First-principles data

Within r2SCAN, KY₂SbSe₂ (P3̄m1, trigonal) is found to have a ρ of 4.65 g cm⁻³ and a cohesive energy of 4.60 eV per atom. Pd₂IBrCl₂ (Pc, monoclinic) was studied in r2SCAN, where its net spin moment equals 0.00 μB/atom.